Computed values

Within r2SCAN shifted to the HSE06 gap, Cu₂GeSe₃ (copper germanium selenide) (Cmc2₁) is found to have a refractive index at 589 nm (along a) of 3.28, a refractive index at 589 nm (along b) of 3.15 and a refractive index at 589 nm (along c) of 3.26.
Tl₃HoSc₂Se₆ (C2/m) was studied in r2SCAN+rVV10, where its distance to the next valence band equals 0.97 eV.
FePd₃Al₄ (P4/mmm) was studied in r2SCAN meta-GGA, where its largest spin moment within a sphere equals 1.50 μB.
Within r2SCAN+rVV10, BaAs₂S₄ (P2₁/c) is found to have a band centre from the valence band top (filled shells, S 3p) of -2.50 eV.